DFT results

gaseous SbEt3, name: triethylantimony
functional: r2SCAN-D4//ωB97X-D3(BJ)
remark: not checked against measurements
ionization energy without geometry relaxation: 7.87 eV
adiabatic ionisation energy: 7.44 eV

gaseous SnH(NMe2)2, name: bis(dimethylamido)hydridotin
functional: r2SCAN-D4//ωB97X-D3(BJ)
remark: not checked against measurements
ionization energy without geometry relaxation: 6.64 eV
adiabatic ionisation energy: 6.47 eV
electron affinity at the fixed neutral geometry: 1.13 eV
electron affinity E(optimized neutral) − E(optimized anion): 1.89 eV
anion VDE: 2.14 eV

gaseous AsMe2(iPr), name: isopropyldimethylarsine
functional: ωB97M-V//ωB97X-D3(BJ)
ionization energy without geometry relaxation: 8.38 eV
adiabatic ionisation energy: 7.77 eV

gaseous Hf(OH)3, name: trihydroxohafnium
functional: CCSD(T)//ωB97X-D3(BJ)
remark: not checked against measurements
ionization energy without geometry relaxation: 6.62 eV
adiabatic ionisation energy: 6.45 eV
electron affinity at the fixed neutral geometry: 0.42 eV
electron affinity E(optimized neutral) − E(optimized anion): 0.54 eV
anion VDE: 1.21 eV

gaseous AlCl2(OH2), name: aquadichloroaluminium
functional: ωB97M-V//ωB97X-D3(BJ)
remark: not checked against measurements
ionization energy without geometry relaxation: 7.64 eV
adiabatic ionisation energy: 6.18 eV
electron affinity at the fixed neutral geometry: 1.07 eV
adiabatic electron affinity EA_ad (anion fragments into a weakly bound complex): 2.07 eV
negative-ion vertical detachment energy (ion made up of loosely held fragments): 3.37 eV

gaseous Ni(CO)(PH3), name: carbonyl(phosphine)nickel
functional: B2GP-PLYP-D3(BJ)//ωB97X-D3(BJ)
remark: not checked against measurements; the double hybrid and the other functionals disagree; an electronic state is unsure
ionization energy without geometry relaxation: 8.10 eV

gaseous BH2(NMe3), name: dihydrido(trimethylamine)boron
functional: r2SCAN-D4//ωB97X-D3(BJ)
remark: not checked against measurements
ionization energy without geometry relaxation: 5.93 eV
adiabatic ionisation energy: 5.36 eV

gaseous Ru(allyl)2, name: bis(allyl)ruthenium
functional: PBE0-D3(BJ)//ωB97X-D3(BJ)
remark: not checked against measurements; a ground state's spin is unsure
ionization energy without geometry relaxation: 6.92 eV
adiabatic ionisation energy: 6.48 eV
electron affinity E(optimized neutral) − E(optimized anion): 1.10 eV

gaseous VOCl, name: chlorooxovanadium
functional: PBE0-D3(BJ)//ωB97X-D3(BJ)
remark: not checked against measurements
ionization energy without geometry relaxation: 9.43 eV
adiabatic ionisation energy: 8.84 eV
electron affinity at the fixed neutral geometry: 1.70 eV
electron affinity E(optimized neutral) − E(optimized anion): 1.82 eV
anion VDE: 1.94 eV

gaseous Mo(NtBu)2(OH), name: bis(tert-butylimido)(hydroxo)molybdenum
functional: B2GP-PLYP-D3(BJ)//ωB97X-D3(BJ)
remark: not checked against measurements
ionization energy without geometry relaxation: 7.19 eV
adiabatic ionisation energy: 6.63 eV
electron affinity at the fixed neutral geometry: 1.09 eV
electron affinity E(optimized neutral) − E(optimized anion): 1.31 eV

gaseous SiCl2(OH)2, name: dichlorodihydroxysilane
functional: ωB97M-V//ωB97X-D3(BJ)
remark: not checked against measurements
ionization energy without geometry relaxation: 11.69 eV
adiabatic ionisation energy: 11.00 eV
electron affinity E(optimized neutral) − E(optimized anion): 0.09 eV
anion VDE: 2.74 eV

gaseous TiCl(NH3), name: amminechlorotitanium
functional: CCSD(T)//ωB97X-D3(BJ)
remark: not checked against measurements; a ground state's spin is unsure
ionization energy without geometry relaxation: 6.03 eV
adiabatic ionisation energy: 5.74 eV
electron affinity at the fixed neutral geometry: 0.74 eV
electron affinity E(optimized neutral) − E(optimized anion): 0.81 eV

gaseous Y(SiH3)3, name: tris(silyl)yttrium
functional: ωB97M-V//ωB97X-D3(BJ)
remark: not checked against measurements
ionization energy without geometry relaxation: 8.53 eV
adiabatic IP (cation undergoes rearrangement): 6.46 eV
electron affinity at the fixed neutral geometry: 1.54 eV
electron affinity E(optimized neutral) − E(optimized anion): 1.73 eV
anion VDE: 1.85 eV

gaseous AlH(OtBu), name: (tert-butoxo)hydridoaluminium
functional: CCSD(T)//ωB97X-D3(BJ)
remark: not checked against measurements
ionization energy without geometry relaxation: 7.41 eV
adiabatic IP (cation undergoes rearrangement): 6.61 eV
electron affinity at the fixed neutral geometry: 0.79 eV
electron affinity E(optimized neutral) − E(optimized anion): 1.20 eV
anion VDE: 1.55 eV

gaseous SnH2Me, name: dihydrido(methyl)tin
functional: PBE0-D3(BJ)//ωB97X-D3(BJ)
remark: not checked against measurements
ionization energy without geometry relaxation: 7.91 eV
adiabatic ionisation energy: 7.11 eV
electron affinity at the fixed neutral geometry: 1.04 eV
electron affinity E(optimized neutral) − E(optimized anion): 1.65 eV
anion VDE: 2.06 eV

gaseous H2CS, name: thioformaldehyde
functional: CCSD(T)//ωB97X-D3(BJ)
ionization energy without geometry relaxation: 9.36 eV
adiabatic ionisation energy: 9.33 eV

gaseous ZrMe2, name: dimethylzirconium
functional: B2GP-PLYP-D3(BJ)//ωB97X-D3(BJ)
remark: not checked against measurements; a ground state's spin is unsure
ionization energy without geometry relaxation: 6.30 eV
adiabatic ionisation energy: 6.12 eV

gaseous SnF, name: tin monofluoride
functional: ωB97M-V//ωB97X-D3(BJ)
remark: not checked against measurements
ionization energy without geometry relaxation: 7.29 eV
adiabatic ionisation energy: 7.23 eV
electron affinity at the fixed neutral geometry: 0.97 eV
electron affinity E(optimized neutral) − E(optimized anion): 1.05 eV
anion VDE: 1.10 eV

gaseous As(NMe2), name: (dimethylamido)arsenic
functional: ωB97M-V//ωB97X-D3(BJ)
remark: not checked against measurements; a ground state's spin is unsure
ionization energy without geometry relaxation: 7.05 eV
adiabatic ionisation energy: 6.82 eV
electron affinity at the fixed neutral geometry: 0.75 eV
electron affinity E(optimized neutral) − E(optimized anion): 0.85 eV

gaseous ClOF, name: fluorooxochlorine
functional: r2SCAN-D4//ωB97X-D3(BJ)
remark: not checked against measurements
ionization energy without geometry relaxation: 10.57 eV
adiabatic ionisation energy: 10.49 eV
electron affinity at the fixed neutral geometry: 0.46 eV
electron affinity E(optimized neutral) − E(optimized anion): 3.07 eV
anion VDE: 3.71 eV

gaseous RuF2(CO), name: carbonyldifluororuthenium
functional: B2GP-PLYP-D3(BJ)//ωB97X-D3(BJ)
remark: not checked against measurements
ionization energy without geometry relaxation: 9.90 eV
adiabatic ionisation energy: 9.37 eV
electron affinity at the fixed neutral geometry: 2.75 eV
electron affinity E(optimized neutral) − E(optimized anion): 3.01 eV
anion VDE: 3.18 eV

gaseous MoO(NH2), name: amidooxomolybdenum
functional: ωB97M-V//ωB97X-D3(BJ)
remark: not checked against measurements
ionization energy without geometry relaxation: 7.66 eV
adiabatic ionisation energy: 7.54 eV
electron affinity at the fixed neutral geometry: 0.86 eV
electron affinity E(optimized neutral) − E(optimized anion): 0.94 eV
anion VDE: 0.94 eV

gaseous MoF5(OH), name: pentafluoro(hydroxo)molybdenum
functional: PBE0-D3(BJ)//ωB97X-D3(BJ)
remark: not checked against measurements
ionization energy without geometry relaxation: 13.52 eV
adiabatic ionisation energy: 11.69 eV
electron affinity at the fixed neutral geometry: 3.00 eV
electron affinity E(optimized neutral) − E(optimized anion): 3.65 eV
anion VDE: 4.21 eV

gaseous CH2Ph, name: benzyl radical
functional: B2GP-PLYP-D3(BJ)//ωB97X-D3(BJ)
remark: not checked against measurements; spin-contaminated
ionization energy without geometry relaxation: 7.01 eV
electron affinity at the fixed neutral geometry: 0.88 eV
anion VDE: 1.02 eV